First-principles data

gaseous InH2(NH3), name: amminedihydridoindium / PBE0-D3(BJ)//ωB97X-D3(BJ) (remark: not checked against measurements) / ionization energy without geometry relaxation: 6.55 eV / AIE: 5.62 eV / vertical electron affinity EA_v: 0.27 eV / electron affinity (adiabatic, anion in loosely held pieces): 0.98 eV / vertical detachment energy (VDE) of the anion as a loosely bound fragment complex: 1.82 eV
InGaZnO$_{4}$ quenched into the amorphous state at 270 K ps⁻¹, Zn atom (bonded to 4 O; 3.96 Å from the defect) at interstitial H (charge +1; as a hydroxyl; nearest metals Ga at 2.5 Å, Zn at 2.5 Å, Ga at 2.7 Å, Ga at 3.4 Å and In at 3.4 Å) / LAK on r2SCAN geometries (remark: such values missed their lab check; a learned potential made the glass) / nuclear quadrupole coupling constant C_Q of ⁶⁷Zn: -17.2 MHz
In–As oxidation by HO$_{2}$⁻(aq) in InAs modeled as the In(OH)$_{2}$(H$_{2}$O)-AsH$_{2}$ cluster, stepwise oxidative pathway, 1 M etchant, 3 added explicit waters / LC-ωPBE-D3(BJ)/SMD//B3LYP-D4 (remark: this method missed its lab check; the change with temperature is unreliable; the metal has fewer neighbors than in many solids, so may react far more easily than its film; the metal may hold too few waters; ωB97M-V's barriers on metals are below measured ones) / log10 k (Eyring, per bond, k in s⁻¹, 80 °C, 1 M etchant): -6.2
scandium trialuminide (Pm-3m), slip by 1/2[1-10] on (111), interlayer gap 2.43 Å at the cut, pre-stretched by 3% along the slip-plane normal, stress held constant and its work counted / PBEsol on r2SCAN geometries (remark: not checked against measurements) / unstable stacking-fault energy, relaxed only along the normal: 759 mJ/m² / GSFE at full slip (normal relaxation only): 432 mJ/m²
the gas-phase reaction BiMe2 → BiMe + Me / a collision-limit estimate on ωB97M(2)//PBE0-D3(BJ) (remark: not checked against measurements) / maximum possible log10 k∞ at 200 °C, k∞ in s⁻¹: -1.7 / maximum possible log10 k∞ at 300 °C, k∞ in s⁻¹: 1.6 / maximum possible log10 k∞ at 400 °C, k∞ in s⁻¹: 3.9
gas-phase reaction MoCpH(CO)3 → MoCpH(CO)2 + CO / a collision-limit estimate on CCSD(T)//PBE0-D3(BJ) (remark: not checked against measurements; a ground state's spin is unsure) / maximum possible log10 k∞ at 200 °C, k∞ in s⁻¹: -5.3 / maximum possible log10 k∞ at 300 °C, k∞ in s⁻¹: -1.3 / maximum possible log10 k∞ at 400 °C, k∞ in s⁻¹: 1.5
product complex of the gas-phase reaction Hf(CH3O)(MeCp)2(CH3) + B(OH)(OSiH3)2 → Hf(OB(OSiH3)2)(MeCp)2(CH3) + CH3OH, singlet; second reactant: a molecular model of boron's hydroxyl; surface modeled: silica / r2SCAN-D4//ωB97X-D3(BJ) (remark: not checked against measurements) / ΔH_298 with respect to the isolated reactants: -52.4 kJ mol⁻¹
bare TiN(100), Cl atom (bonded to B, and to Ti of the surface; one of 3 alike) of intact adsorbed BCl3, coverage 0.86 per nm² / RPBE ΔSCF on r2SCAN+rVV10 geometries (remark: its lab check passed, but had no case like this) / Cl 2p3/2 core-level binding energy (CLBE, Fermi-level reference, aligned to one measured peak): 200.07 eV
pair of neutral Sb and Lu atoms in vacuum, lowest-lying state found, central collision (b = 0), energy in the centre-of-mass frame / scalar-relativistic r2SCAN (remark: not checked against measurements) / distance of closest approach at 1000 eV: 0.734 Å / distance of closest approach at 3000 eV: 0.541 Å
perovskite SrTiO$_{3}$/CaHfO$_{3}$ (111) superlattice, alternating 2 and 2 cation planes, zero stress / HSE06 on r2SCAN+rVV10 geometries (remark: not checked against measurements) / formation energy relative to 0.5 perovskite SrTiO$_{3}$ + 0.5 perovskite CaHfO$_{3}$: 111.0 meV per formula unit
β-Si3N4(0001) with 6.0 NH2 and 6.0 NH per nm², etch step (*N)2(*NH)Hf(NH2) + HF(g) + H2O(g) → (*N)2(*NH)HfF + H2O(g) + NH3(g) (HF replacing NH2, with H2O as the proton's relay; Hf in place of the reacting Si atom; the site also has a dative bond to *NH), 1.50 nm² cell / r2SCAN+rVV10 (remark: the saddle covers only a later part of the step; the saddle may be that of another motion) / zero-point correction to the activation barrier (from the start of the path): -0.06 eV / ΔE$_{ZPE}$ of the transition state vs. separated reactants: 0.25 eV
nickel disilicide (Fm-3m), free-standing 3.05 nm thick (110) film, 16 monolayers, 300 K, transport along [001] / RPBE on rescaled r2SCAN geometries (remark: not checked against measurements) / ballistic conductance divided by width (G$_{b}$/W): 20.2 G₀/nm / ballistic conductance normalised to cross-sectional area: 0.506 ×10¹⁵ S/m² / bulk-normalized ballistic conductance per area: 0.889 / conductivity normalised by its bulk value at the same constant τ: 0.744
gas-phase reaction AlMe2Et → AlHMe2 + C2H4 / transition-state theory on ωB97M(2)//PBE0-D3(BJ) (remark: not checked against measurements) / log10 of the first-order rate coefficient at the high-pressure limit, in s⁻¹, at 200 °C: -3.5 / log10 of the first-order rate coefficient at the high-pressure limit, in s⁻¹, at 300 °C: -0.8 / log10 of the first-order rate coefficient at the high-pressure limit, in s⁻¹, at 400 °C: 1.2
aluminum nitride (P6$_{3}$mc), ordered alloy with Ga on 1 of 6 Al sites, WZ structure, P31m Al$_{5}$GaN$_{6}$ cell, charge state q = 0, (10-10)[-12-10] shear loading, other σ$_{ij}$ = 0 / r2SCAN meta-GGA / strain energy at 1.4% shear strain: 0.9 meV atom⁻¹ / strain energy at 3.5% shear strain: 5.3 meV atom⁻¹ / strain energy at 7% shear strain: 21.0 meV atom⁻¹ / strain energy at 10.5% shear strain: 46.2 meV atom⁻¹ / strain energy at 14% shear strain: 79.7 meV atom⁻¹ / strain energy at 17.5% shear strain: 119.9 meV atom⁻¹
pair of neutral Hg and Pb atoms in vacuum, state: lowest found, energy reference: free atoms / scalar-relativistic LDA (remark: not checked against measurements; lacks spin-orbit coupling, which matters here) / interatomic potential at 1.2 Å: 173.0 eV / interatomic potential at 1.3 Å: 113.5 eV / interatomic potential at 1.4 Å: 73.76 eV / interatomic potential at 1.5 Å: 47.71 eV / interatomic potential at 1.6 Å: 30.70 eV / interatomic potential at 1.8 Å: 12.25 eV
bond scission in SiCl$_{2}$N(CH$_{3}$)$_{2}$* giving N(CH$_{3}$)$_{2}$* and SiCl$_{2}$* on C49-TiSi$_{2}$(021) terminated by Si atoms (lattice constants a < c < b) / harmonic transition-state theory on rev-vdW-DF2 (remark: this method missed its lab check on barriers; the barrier may be too low, as DFT didn't follow the whole path) / log10 of the forward rate coefficient in s⁻¹ at 200 °C: 9.4 / log10 of the forward rate coefficient in s⁻¹ at 300 °C: 10.1 / log10 of the forward rate coefficient in s⁻¹ at 400 °C: 10.6 / log10 k$_{b}$ (s⁻¹ per site, unit coverages) at 300 °C: 6.9